compound & case & theory & remark & net Ti growth per cycle (400 °C) [atoms/nm²] \\
\hline
thermal ALD of TiAl on Al-terminated γ-TiAl(110) from Ti(N(CH3)2)4, then AlH(CH3)2 & doses: 10 Pa for 2 s then 100 Pa for 10 s, with 5 s purges & a mean-field microkinetic model on r²SCAN+rVV10//rev-vdW-DF2 (worse than guessing on published processes) & this model missed its lab check; the model has no sink for the precursor's carbon, so any that stays limits growth; some by-products' volatility is assumed; saturation is unsure, as dense layers rebuild the surface; the slab's lower magnetic state isn't used; the cycles deposit an excess of the co-reactant's metal, with solid AlN favoured; the co-reactant alone keeps depositing its own metal & 0.0083 \\
thermal ALD of Al3Ti on Al-terminated Al3Ti(110) from Ti(CH3)Cl3, then AlH3(N(CH3)3) & doses: 10 Pa for 2 s then 100 Pa for 10 s, with 5 s purges & a mean-field microkinetic model on RPBE//rev-vdW-DF2 (worse than guessing on published processes) & this model missed its lab check; growth from the precursor alone may be false; the model has no sink for the precursor's carbon, so any that stays limits growth; saturation is unsure, as dense layers rebuild the surface; the cycles deposit an excess of the co-reactant's metal, off the film's composition; the amount may depend on the film's assumed reach; the co-reactant alone keeps depositing its own metal & 13 \\